r2SCAN meta-GGA gives CuCsBr3 (I4/mmm) a formation energy from the elements of -1.2 eV per atom.